Relaxed structures from a DFT study of interstitial O near the interface of amorphous Al2O3 on amorphous InGa3Zn2O8

They can include metastable forms and reference structures, such as a clean host or a free molecule. Learned potentials proposed many of the starting structures, and made any amorphous part.

A periodic cell (Al52Ga30In10O159Zn20), relaxed in r2SCAN:
271
Lattice="11 0 0 0 11 0 0 0 25.3497" pbc="T T T"
Ga 8.343 3.903 0.238
O 7.842 9.394 0.237
O 0.249 9.917 0.282
In 2.468 3.92 0.48
Zn 7.553 0.347 0.726
Zn 3.577 0.686 0.69
O 5.597 7.211 0.789
Ga 9.559 9.097 0.938
Ga 5.511 5.247 0.98
Ga 3.389 7.357 1.023
O 5.759 3.202 1.228
O 3.654 5.489 1.177
O 8.927 5.459 1.174
O 1.473 7.741 1.208
In 10.953 6.194 1.262
O 8.954 2.82 1.626
O 2.965 2.292 1.691
Zn 10.896 2.861 1.722
O 3.269 10.102 1.724
O 0.341 0.98 1.778
Zn 1.413 9.734 1.901
O 8.963 10.56 2.144
O 6.255 0.355 2.188
O 0.782 4.456 2.326
O 9.838 7.798 2.334
Ga 6.017 2.096 2.631
O 5.988 5.507 2.814
Zn 8.276 6.405 2.784
O 3.89 7.828 2.796
O 7.239 8 3.124
Ga 10.265 0.372 3.178
Zn 8.666 3.682 3.286
Ga 5.594 7.292 3.309
Ga 3.825 9.85 3.448
Ga 2.808 2.007 3.47
In 7.267 10.017 3.48
O 0.36 9.828 3.605
O 4.631 2.537 3.878
Zn 4.762 4.573 3.923
O 0.935 6.709 3.867
O 7.261 2.451 3.953
Ga 10.699 8.066 3.959
O 2.846 0.335 4.129
Ga 1.255 4.805 4.083
O 9.999 1.867 4.281
O 8.708 5.241 4.318
Zn 2.776 7.131 4.354
O 5.395 9.769 4.394
O 1.738 2.94 4.59
O 3.091 5.203 4.685
O 8.664 10.684 4.921
O 5.128 7.22 5.149
O 2.929 8.913 5.056
Zn 1.584 10.349 5.131
Ga 8.306 1.526 5.215
Ga 5.487 2.444 5.57
O 5.899 4.254 5.63
O 10.031 7.994 5.636
O 0.515 4.695 5.831
Zn 10.707 2.9 5.867
Ga 4.607 8.851 5.973
O 6.651 1.134 6.114
In 7.808 4.986 6.229
Zn 4.803 5.861 6.406
O 8.757 2.86 6.506
In 2.44 3.859 6.536
Zn 10.748 6.327 6.594
O 4.043 2.426 6.737
In 9.133 9.574 6.69
O 0.541 10.295 6.692
O 4.539 10.442 6.995
O 7.098 9.159 7.2
O 0.962 2.446 7.439
O 1.364 7.043 7.439
Ga 6.315 10.802 7.393
O 9.199 5.732 7.498
O 6.319 6.012 7.636
O 3.651 5.084 7.745
Ga 0.868 8.73 7.748
Zn 1.513 0.573 7.764
O 4.223 8.041 7.788
O 8.865 0.245 8.083
Ga 4.448 1.912 8.449
O 10.13 8.814 8.445
In 8.048 2.21 8.486
O 6.133 1.165 8.7
Zn 2.898 6.701 8.698
Ga 3.868 9.779 8.677
In 6.195 7.819 8.768
O 3.155 0.728 8.891
Ga 5.455 4.825 8.929
O 2.029 9.53 8.881
O 7.137 3.996 9.06
Ga 0.39 2.732 9.212
Zn 8.789 5.119 9.261
O 9.669 3.218 9.528
O 5.508 9.704 9.616
O 0.266 0.869 9.707
O 4.52 3.289 9.657
O 1.646 3.947 9.804
Ga 9.603 10.938 9.789
O 4.876 6.295 9.95
Ga 9.523 7.89 9.896
O 7.799 7.309 9.966
Zn 1.921 0.026 10.359
O 10.082 6.221 10.374
Zn 6.314 0.236 10.562
O 8.222 1.005 10.561
O 2.131 6.923 10.601
Ga 3.104 3.334 10.821
O 9.83 9.463 10.957
In 0.777 5.393 11.165
O 3.027 9.788 11.296
O 2.481 1.726 11.489
In 9.188 2.595 11.663
Zn 7.88 6.297 11.722
Ga 4.468 6.352 11.752
Ga 2.229 8.279 11.884
O 5.333 1.024 12.047
O 0.042 3.526 12.019
O 3.566 4.662 12.036
O 8.225 4.445 12.119
O 6.112 6.88 12.394
Zn 3.697 0.151 12.509
O 10.323 1.051 12.771
Ga 1.098 1.526 12.757
Ga 9.889 9.086 12.801
O 8.532 7.83 12.936
O 3.531 7.462 12.961
O 0.665 8.317 12.982
O 0.717 5.643 13.269
Ga 6.225 1.855 13.384
O 1.981 0.028 13.476
Ga 6.768 8.227 13.512
O 8.072 2.087 13.602
O 6.035 3.663 13.655
O 6.591 10.025 13.739
Al 0.211 4.051 13.779
Zn 4.164 4.134 13.759
Al 7.87 4.09 13.817
O 1.443 2.789 13.995
Al 0.743 7.05 14.268
O 9.767 10.014 14.375
Ga 9.485 0.927 14.54
O 9.602 4.021 14.529
O 7.538 5.609 14.778
Al 3.796 7.498 14.799
O 4.263 5.7 15.021
O 5.577 1.355 15.102
O 5.797 7.633 15.067
O 3.4 9.292 15.082
Al 2.036 10.46 15.12
O 2.143 6.806 15.259
O 10.368 7.268 15.321
Al 6.519 10.826 15.278
O 3.367 3.424 15.501
Al 5.937 5.804 15.649
Al 8.793 6.494 15.749
O 10.653 1.876 15.808
Al 1.575 2.494 15.774
Al 2.599 5.131 15.842
O 8.134 0.273 15.888
O 0.894 4.278 15.854
Al 9.986 9.002 15.877
O 2.39 0.932 16.016
O 0.7 9.668 16.048
O 8.322 8.243 16.06
Al 4.873 2.691 16.15
Al 9.946 3.548 16.291
O 5.927 4.11 16.467
O 5.775 9.828 16.504
O 8.248 2.77 16.687
Al 6.654 8.259 16.718
Al 4.112 9.359 16.722
O 9.053 5.138 16.901
O 4.123 7.652 17.021
O 6.76 6.467 17.15
Al 7.479 4.239 17.316
Al 8.096 1.181 17.414
O 4.429 1.951 17.649
O 2.705 5.297 17.592
O 1.698 2.551 17.745
O 2.966 10.187 17.655
Al 1.206 9.615 17.782
Al 2.807 1.02 17.893
O 10.502 3.451 18.122
Al 2.949 6.979 18.144
O 1.479 7.946 18.22
O 10.268 9.092 18.168
O 6.662 0.684 18.332
Al 1.349 4.319 18.318
O 9.481 0.815 18.454
Al 0.059 1.789 18.504
O 6.97 8.611 18.454
O 1 0.21 18.584
O 0.267 5.725 18.58
Al 9.685 4.968 18.939
Al 7.284 6.897 18.918
Al 10.819 7.423 18.945
O 8.154 3.87 19.013
O 7.047 4.865 19.062
O 9.033 6.719 19.054
Al 5.222 1.611 19.228
Al 6.476 10.128 19.378
Al 9.541 10.259 19.36
O 3.49 0.966 19.657
O 4.825 9.396 19.665
O 3.513 6.827 19.793
O 1.985 4.255 20.071
O 0.572 1.923 20.231
O 5.903 2.964 20.241
O 6.018 6.55 20.154
O 8.044 10.101 20.251
Al 1.07 0.175 20.483
O 5.808 0.5 20.621
O 2.193 9.773 20.601
O 9.918 4.718 20.707
Al 6.02 4.774 20.651
O 0.227 7.524 20.671
Al 4.965 7.908 20.686
Al 3.873 10.523 20.677
Al 2.956 5.552 20.845
O 10.52 10.361 20.789
Al 1.383 3.054 21.255
Al 6.606 1.867 21.521
O 4.366 4.688 21.491
Al 1.781 8.193 21.543
Al 0.091 5.873 21.573
O 6.282 8.665 21.704
O 3.642 8.214 21.917
Al 7.67 9.625 21.921
O 8.294 2.391 21.984
O 7.217 4.926 22.043
O 1.832 6.303 21.955
Al 8.909 4.245 22.137
O 1.082 0.435 22.281
O 2.762 2.455 22.26
O 0.532 4.008 22.432
O 3.998 10.956 22.491
Al 10.69 10.218 22.606
Al 4.161 3.422 22.724
O 9.159 9.095 22.74
O 9.803 6.066 22.777
O 7.166 0.151 22.879
O 5.673 2.518 22.893
O 0.874 8.861 23.046
Al 2.556 0.837 23.059
Al 8.509 1.416 23.48
Al 6.635 5.799 23.489
O 5.063 6.424 23.5
Al 4.262 7.94 23.518
Al 9.287 7.51 23.57
Al 5.445 10.814 23.554
O 10.007 0.518 23.884
O 9.299 3.778 23.938
Al 0.069 3.977 24.089
O 7.628 7.143 24.084
O 5.412 9.171 24.213
O 4.055 3.51 24.477
O 2.132 0.569 24.711
O 2.922 8.034 24.658
Al 5.726 2.622 24.8
Al 1.097 8.409 24.794
O 5.149 0.89 24.918
O 7.562 1.952 24.892
O 6.672 4.601 24.856
O 0.935 5.188 25.016
O 10.315 7.72 25.001
O 0.529 2.613 25.115
Al 6.618 8.22 25.111
Al 0.423 0.771 25.248

A periodic cell (Al52Ga30In10O159Zn20, charge -1, net moment 1 μB), relaxed in r2SCAN:
271
Lattice="11 0 0 0 11 0 0 0 25.3497" pbc="T T T"
O 7.868 9.302 0.233
In 2.518 3.854 0.301
Ga 8.4 4.066 0.269
O 0.373 9.948 0.345
Zn 7.391 0.195 0.593
Zn 3.63 0.696 0.698
O 5.669 7.134 0.732
Ga 5.54 5.172 0.922
Ga 9.621 9.131 0.948
Ga 3.454 7.287 1.006
O 3.687 5.416 1.117
O 8.997 5.605 1.11
O 5.815 3.127 1.172
O 1.566 7.758 1.231
In 0.047 6.251 1.298
O 8.986 2.928 1.583
Zn 10.94 2.968 1.596
O 0.366 1.092 1.745
O 2.995 2.314 1.66
O 3.338 10.125 1.751
Zn 1.499 9.692 1.948
O 9.006 10.558 2.138
O 6.27 0.315 2.196
O 0.71 4.523 2.385
O 9.904 7.838 2.371
Ga 6.07 2.072 2.612
O 6.007 5.452 2.774
Zn 8.374 6.419 2.804
O 3.965 7.798 2.756
Ga 10.313 0.427 3.118
O 7.279 7.973 3.134
Zn 8.74 3.633 3.326
Ga 5.646 7.237 3.288
Ga 2.822 2.038 3.44
Ga 3.902 9.901 3.469
In 7.324 9.995 3.466
O 0.406 9.89 3.614
O 7.296 2.425 3.939
O 4.663 2.531 3.851
Zn 4.767 4.559 3.895
O 0.983 6.764 3.911
Ga 10.748 8.126 3.996
O 2.893 0.377 4.137
Ga 1.263 4.842 4.103
O 9.991 1.878 4.27
O 8.725 5.225 4.32
Zn 2.844 7.15 4.319
O 5.459 9.782 4.42
O 1.756 2.961 4.577
O 3.114 5.213 4.681
O 2.986 8.94 5.017
O 8.656 10.673 4.957
O 5.151 7.209 5.132
Zn 1.641 10.38 5.147
Ga 8.305 1.504 5.231
Ga 5.474 2.438 5.565
O 5.897 4.248 5.62
O 10.039 8.01 5.654
O 0.519 4.704 5.841
Zn 10.698 2.914 5.865
Ga 4.654 8.85 5.973
O 6.645 1.15 6.137
In 7.796 4.978 6.229
Zn 4.789 5.857 6.396
O 8.759 2.851 6.508
In 2.434 3.856 6.536
Zn 10.742 6.332 6.616
O 4.035 2.43 6.738
In 9.105 9.564 6.717
O 0.562 10.295 6.687
O 4.528 10.447 6.994
O 7.063 9.155 7.203
O 0.944 2.458 7.444
Ga 6.3 10.811 7.415
O 9.185 5.721 7.493
O 1.355 7.052 7.454
O 6.295 6.016 7.639
O 3.636 5.088 7.744
Zn 1.481 0.583 7.783
O 4.212 8.043 7.78
Ga 0.853 8.738 7.762
O 8.827 0.242 8.103
Ga 4.424 1.923 8.458
In 8.024 2.222 8.497
O 10.117 8.822 8.465
O 6.106 1.178 8.713
Zn 2.878 6.699 8.719
Ga 3.847 9.781 8.67
In 6.168 7.815 8.786
O 3.132 0.735 8.891
Ga 5.426 4.832 8.937
O 2.015 9.529 8.9
O 7.111 4.008 9.057
Ga 0.356 2.749 9.215
Zn 8.761 5.155 9.279
O 9.638 3.235 9.539
O 5.492 9.713 9.608
O 0.238 0.879 9.704
O 4.48 3.3 9.668
O 1.599 3.963 9.822
Ga 9.566 10.961 9.818
Ga 9.516 7.911 9.939
O 4.84 6.293 9.964
O 7.795 7.29 9.953
O 10.103 6.239 10.349
Zn 1.907 0.052 10.374
Zn 6.27 0.253 10.58
O 8.181 1.037 10.565
O 2.124 6.919 10.631
Ga 3.063 3.35 10.834
O 9.78 9.493 10.986
In 0.746 5.388 11.224
O 3.007 9.804 11.3
O 2.418 1.753 11.5
In 9.131 2.63 11.683
Zn 7.8 6.341 11.744
Ga 4.382 6.366 11.771
Ga 2.18 8.309 11.886
O 5.275 1.017 12.053
O 10.989 3.526 12.087
O 8.21 4.504 12.107
O 3.469 4.678 12.061
O 6.033 6.935 12.387
Zn 3.64 0.163 12.545
Ga 1.002 1.561 12.746
O 10.228 1.037 12.781
O 8.456 7.894 12.917
Ga 9.824 9.147 12.861
O 3.459 7.491 12.983
O 0.603 8.358 12.96
O 0.633 5.663 13.303
Ga 6.13 1.899 13.392
O 1.902 0.048 13.45
O 5.952 3.721 13.472
Ga 6.705 8.25 13.543
O 7.979 2.144 13.596
Zn 4.087 4.107 13.795
Al 7.783 4.131 13.794
O 6.516 10.039 13.79
Al 0.127 4.084 13.908
O 1.293 2.741 14.055
Al 0.685 7.105 14.26
O 9.658 10.052 14.457
Ga 9.394 0.981 14.559
O 9.469 4.058 14.585
O 7.478 5.667 14.723
Al 3.717 7.525 14.828
O 4.149 5.715 14.99
O 5.424 1.359 15.078
O 5.717 7.614 15.078
O 3.356 9.352 15.07
Al 1.959 10.489 15.098
O 10.285 7.346 15.249
O 2.061 6.862 15.278
Al 6.424 10.868 15.314
O 3.234 3.414 15.524
Al 5.863 5.742 15.552
Al 8.774 6.484 15.705
Al 1.435 2.516 15.83
O 0.811 4.334 15.781
Al 2.49 5.15 15.822
O 8.014 0.458 15.86
O 10.429 1.968 15.902
O 2.241 0.937 16.047
Al 9.91 9 15.962
O 0.675 9.626 15.999
O 8.211 8.191 16.089
Al 4.684 2.623 16.217
O 5.798 4.027 16.175
Al 9.705 3.674 16.413
O 5.721 9.827 16.542
Al 6.522 8.171 16.716
Al 4.035 9.417 16.716
O 9.193 5.337 16.944
O 4.039 7.697 16.986
O 8.035 3.019 17.053
O 6.587 6.293 17.186
Al 8.084 1.315 17.404
Al 6.835 4.298 17.628
O 2.564 5.323 17.565
O 4.327 1.758 17.719
O 1.57 2.589 17.743
Al 1.131 9.631 17.738
O 2.905 10.191 17.711
Al 2.664 1.016 17.983
Al 2.882 6.98 18.106
O 10.211 9.158 18.059
O 10.382 3.529 18.186
O 6.683 0.731 18.261
O 1.428 7.974 18.261
Al 1.256 4.332 18.376
O 6.855 8.534 18.429
O 0.851 0.222 18.49
O 9.396 0.873 18.473
Al 10.943 1.845 18.532
O 5.491 3.839 18.74
O 0.25 5.74 18.79
Al 9.531 5.124 18.896
Al 7.366 6.841 18.898
Al 10.831 7.468 19.042
Al 5.582 2.01 19.107
O 7.696 4.933 19.084
O 9.098 6.972 19.115
Al 6.384 10.174 19.207
Al 9.516 10.308 19.32
O 3.608 6.731 19.689
O 4.84 9.383 19.741
O 2.86 0.919 19.849
O 2.059 4.138 20.02
O 0.42 1.93 20.244
O 6.109 6.499 20.155
O 7.944 10.106 20.168
Al 1.177 0.184 20.386
O 5.469 0.661 20.405
O 6.745 2.749 20.386
Al 6.25 4.522 20.352
Al 4.898 7.791 20.559
O 2.187 9.636 20.607
Al 3.826 10.609 20.606
O 9.802 4.726 20.716
Al 3.104 5.392 20.737
O 10.535 10.346 20.728
O 0.21 7.504 20.783
Al 1.45 2.941 21.203
O 4.534 4.484 21.332
Al 0.165 5.754 21.521
Al 1.816 8.115 21.545
Al 6.733 1.511 21.625
O 6.432 8.252 21.634
O 1.95 6.2 21.802
Al 7.726 9.487 21.818
Al 8.783 3.88 21.875
O 3.719 8.068 21.897
O 7.284 4.813 21.992
O 8.484 2.1 22.09
O 1.107 0.426 22.225
O 2.823 2.435 22.273
O 0.597 3.969 22.331
Al 10.76 10.207 22.538
O 3.956 10.864 22.478
O 6.889 10.886 22.573
Al 4.3 3.325 22.651
O 9.209 9.042 22.694
O 5.756 2.345 22.884
Al 2.568 0.822 23.018
O 10.237 5.988 23.052
O 0.932 8.853 23.07
Al 6.713 5.703 23.389
O 5.11 6.251 23.505
Al 4.292 7.753 23.492
Al 5.376 10.68 23.517
Al 9.447 7.457 23.57
Al 8.971 1.799 23.745
O 9.326 3.644 23.917
Al 0.054 4.296 23.943
O 10.166 0.521 23.977
O 7.745 7.047 23.979
O 5.503 8.996 24.06
O 4.182 3.429 24.421
O 2.986 7.978 24.649
O 2.209 0.629 24.699
Al 5.826 2.486 24.754
O 6.766 4.566 24.829
Al 1.166 8.441 24.814
O 5.238 0.728 24.936
O 7.614 1.797 24.861
O 0.578 2.748 25.021
O 1.037 5.273 25.037
O 10.37 7.796 25.048
Al 6.711 8.093 25.031
Al 0.521 0.82 25.255

A periodic cell (Al52Ga30In10O159Zn20, charge -1, net moment 1 μB), relaxed in r2SCAN:
271
Lattice="11 0 0 0 11 0 0 0 25.3497" pbc="T T T"
O 7.863 9.363 0.239
Ga 8.361 3.966 0.331
O 0.317 9.913 0.311
In 2.546 3.891 0.429
Zn 7.429 0.266 0.597
Zn 3.627 0.663 0.675
O 5.658 7.204 0.808
Ga 5.555 5.236 0.948
Ga 9.598 9.107 0.936
Ga 3.433 7.339 1.013
O 5.827 3.171 1.203
O 3.701 5.47 1.16
O 8.981 5.513 1.182
In 0.009 6.21 1.249
O 1.524 7.733 1.207
O 3.026 2.279 1.679
O 9.012 2.856 1.654
Zn 10.958 2.886 1.708
O 3.306 10.103 1.741
O 0.387 1.008 1.781
Zn 1.461 9.688 1.924
O 6.276 0.332 2.18
O 9.005 10.541 2.151
O 0.81 4.485 2.328
O 9.891 7.805 2.341
Ga 6.059 2.078 2.621
O 6.02 5.477 2.799
Zn 8.345 6.401 2.824
O 3.931 7.815 2.784
Ga 10.303 0.378 3.158
O 7.285 7.976 3.163
Ga 5.635 7.267 3.284
Zn 8.725 3.631 3.356
Ga 2.839 2.003 3.457
Ga 3.871 9.861 3.461
In 7.312 10.004 3.457
O 0.401 9.838 3.619
O 4.666 2.526 3.869
Zn 4.791 4.561 3.913
O 0.977 6.726 3.896
O 7.285 2.413 3.966
Ga 10.734 8.079 3.974
O 2.884 0.343 4.145
Ga 1.285 4.816 4.084
O 10.008 1.851 4.292
O 8.731 5.217 4.348
Zn 2.828 7.133 4.351
O 5.442 9.774 4.4
O 1.764 2.942 4.569
O 3.123 5.197 4.687
O 8.663 10.66 4.95
O 2.974 8.918 5.049
O 5.149 7.21 5.135
Zn 1.625 10.35 5.15
Ga 8.316 1.49 5.244
Ga 5.499 2.428 5.573
O 5.908 4.242 5.634
O 10.037 7.979 5.64
O 0.531 4.686 5.825
Zn 10.707 2.901 5.876
Ga 4.656 8.848 5.973
O 6.661 1.134 6.156
In 7.803 4.972 6.254
Zn 4.797 5.859 6.401
O 8.77 2.839 6.519
In 2.448 3.842 6.53
Zn 10.751 6.311 6.602
O 4.05 2.418 6.738
In 9.112 9.54 6.706
O 0.545 10.279 6.688
O 4.546 10.438 6.999
O 7.072 9.136 7.203
O 0.958 2.444 7.445
O 1.363 7.033 7.449
Ga 6.319 10.793 7.433
O 9.206 5.707 7.508
O 6.304 6.011 7.644
O 3.646 5.077 7.743
Zn 1.48 0.561 7.785
O 4.216 8.034 7.789
Ga 0.858 8.718 7.757
O 8.822 0.218 8.103
Ga 4.432 1.909 8.458
In 8.032 2.205 8.499
O 10.12 8.797 8.456
O 6.114 1.166 8.725
Zn 2.886 6.687 8.719
Ga 3.853 9.772 8.67
In 6.172 7.806 8.79
O 3.14 0.721 8.891
Ga 5.431 4.819 8.934
O 2.017 9.526 8.887
O 7.119 3.996 9.045
Ga 0.368 2.735 9.215
Zn 8.774 5.13 9.287
O 9.649 3.215 9.541
O 5.501 9.706 9.608
O 0.244 0.863 9.697
O 4.489 3.288 9.666
O 1.608 3.953 9.823
Ga 9.573 10.942 9.813
Ga 9.519 7.89 9.927
O 4.843 6.28 9.965
O 7.796 7.282 9.958
Zn 1.912 0.038 10.373
O 10.099 6.222 10.364
Zn 6.284 0.238 10.585
O 8.195 1.018 10.57
O 2.122 6.912 10.629
Ga 3.073 3.339 10.833
O 9.792 9.471 10.977
In 0.754 5.38 11.223
O 3.008 9.785 11.297
O 2.43 1.738 11.491
In 9.151 2.61 11.684
Zn 7.815 6.321 11.74
Ga 4.396 6.353 11.773
Ga 2.186 8.29 11.897
O 5.287 1.008 12.054
O 0.001 3.521 12.086
O 8.208 4.477 12.1
O 3.488 4.664 12.061
O 6.048 6.916 12.383
Zn 3.658 0.14 12.538
O 10.261 1.028 12.777
Ga 1.033 1.554 12.756
Ga 9.837 9.115 12.846
O 8.474 7.859 12.926
O 3.473 7.477 12.985
O 0.612 8.338 12.978
O 0.643 5.66 13.304
Ga 6.154 1.877 13.392
O 1.928 0.038 13.453
O 5.964 3.696 13.506
Ga 6.718 8.228 13.54
O 8.003 2.123 13.595
Zn 4.093 4.096 13.797
Al 7.796 4.117 13.79
O 6.528 10.022 13.762
Al 0.151 4.076 13.896
O 1.352 2.761 14.038
Al 0.688 7.086 14.284
O 9.675 10.019 14.435
Ga 9.422 0.945 14.545
O 9.492 4.053 14.575
O 7.47 5.656 14.708
Al 3.73 7.52 14.833
O 4.163 5.704 14.995
O 5.468 1.344 15.087
O 5.727 7.609 15.075
O 3.372 9.338 15.078
Al 1.981 10.478 15.101
O 2.076 6.848 15.284
O 10.297 7.293 15.306
Al 6.447 10.833 15.296
O 3.274 3.408 15.543
Al 5.865 5.761 15.565
Al 8.748 6.473 15.709
O 8.049 0.387 15.847
Al 1.469 2.513 15.82
O 0.828 4.325 15.789
Al 2.517 5.148 15.842
O 10.484 1.941 15.855
O 2.256 0.935 16.037
Al 9.917 8.987 15.959
O 0.677 9.625 15.983
O 8.217 8.189 16.075
Al 4.732 2.611 16.211
O 5.847 4.037 16.204
Al 9.741 3.61 16.38
O 5.736 9.812 16.524
Al 6.539 8.174 16.736
Al 4.056 9.401 16.732
O 8.993 5.22 16.93
O 8.1 2.914 16.973
O 4.063 7.679 16.994
O 6.613 6.31 17.18
Al 8.099 1.236 17.39
Al 7.114 4.333 17.518
O 2.616 5.314 17.586
O 4.322 1.729 17.697
O 1.59 2.598 17.743
Al 1.143 9.637 17.721
O 2.905 10.191 17.683
Al 2.658 1.004 17.973
O 10.218 9.157 18.043
Al 2.902 6.99 18.135
O 10.383 3.515 18.158
O 1.442 7.983 18.216
O 6.698 0.682 18.26
Al 1.254 4.35 18.356
O 6.879 8.541 18.447
O 0.881 0.232 18.481
O 9.424 0.853 18.457
Al 10.958 1.843 18.526
O 5.684 3.651 18.499
O 0.21 5.768 18.574
Al 9.537 5.124 18.888
Al 7.335 6.844 18.935
Al 10.829 7.472 18.955
Al 5.556 1.881 19.067
O 7.701 4.897 19.131
O 9.087 6.96 19.06
Al 6.405 10.135 19.287
Al 9.527 10.297 19.328
O 4.798 9.379 19.669
O 2.914 0.925 19.837
O 3.523 6.792 19.754
O 1.968 4.223 20.066
O 6.043 6.445 20.096
O 0.442 1.93 20.23
O 7.983 10.154 20.19
Al 1.202 0.199 20.386
O 5.559 0.615 20.426
O 6.438 2.898 20.372
Al 6.313 4.705 20.519
O 9.9 4.779 20.635
Al 4.993 7.841 20.629
O 2.197 9.663 20.607
Al 3.841 10.586 20.605
O 0.266 7.506 20.687
O 10.569 10.349 20.711
Al 3.05 5.465 20.798
Al 1.372 2.988 21.226
O 4.493 4.574 21.375
Al 0.127 5.853 21.506
Al 1.838 8.136 21.523
Al 6.73 1.661 21.641
O 6.352 8.509 21.641
O 1.879 6.194 21.913
O 3.692 8.085 21.91
Al 7.66 9.577 21.853
O 8.441 2.36 22.061
Al 9.02 4.215 22.084
O 7.348 4.926 22.059
O 1.104 0.441 22.226
O 2.759 2.502 22.307
O 0.398 3.889 22.385
Al 10.746 10.218 22.518
O 3.979 10.925 22.465
O 6.979 0.078 22.656
Al 4.245 3.398 22.678
O 9.183 9.11 22.699
O 9.91 6.003 22.828
O 5.725 2.457 22.897
Al 2.565 0.842 23.018
O 0.903 8.844 23.037
Al 6.706 5.778 23.457
Al 9.355 7.507 23.529
Al 4.302 7.854 23.501
Al 5.412 10.75 23.505
O 5.108 6.339 23.569
Al 8.898 1.827 23.673
O 10.131 0.581 23.954
O 9.372 3.647 24.038
Al 0.148 4.001 24.082
O 7.693 7.131 24.053
O 5.446 9.108 24.17
O 4.144 3.485 24.455
O 2.194 0.558 24.689
O 2.965 8.007 24.65
Al 5.789 2.559 24.77
Al 1.14 8.418 24.779
O 5.228 0.807 24.924
O 7.607 1.908 24.887
O 6.76 4.613 24.867
O 1.009 5.209 24.997
O 10.35 7.738 24.993
O 0.649 2.642 25.123
Al 6.661 8.18 25.078
Al 0.506 0.765 25.261
